DFT results

[RPBE//r²SCAN+rVV10] Si(111), with one F on each top Si atom, after adsorbing 1.7 F per nm², removal of one surface atom as SiF4(g), 1.15 nm² cell (remark: not checked against measurements; a rebuilt layer, which a real surface needn't reach; an upper bound; its electronic state is in doubt): lowest removal energy found among the sites, with any ligands supplied by the surface = 0.48 eV
[r²SCAN+rVV10] Co(0001) slab, initially bare, with Cl surface coverage of 14.3 atoms per square nanometre, removal of one surface atom as CoCl3(g), 0.63 nm² cell (remark: not checked against measurements; a rebuilt layer, which a real surface needn't reach; an upper bound): lowest removal energy found among the sites, with any ligands supplied by the surface = 1.29 eV
[RPBE//r²SCAN+rVV10] 4H-SiC(11-20) with 7.5 O per nm² adsorbed onto the initially bare surface, removal of one surface atom as Si(g), 1.07 nm² cell (remark: not checked against measurements; a rebuilt layer, which a real surface needn't reach; an upper bound): lowest removal energy found among the sites, with any ligands supplied by the surface = 8.40 eV
[HSE06//r²SCAN+rVV10] hydroxylated α-Al2O3(1-102), with 4.1 terminal OH and 4.1 bridging OH per nm², after adsorbing 0.8 HCl per nm², removal of one surface atom as H2O(g), 1.22 nm² cell (remark: not checked against measurements; an upper bound; the starting surface has a lower form): lowest removal energy found among the sites, with any ligands supplied by the surface = 1.52 eV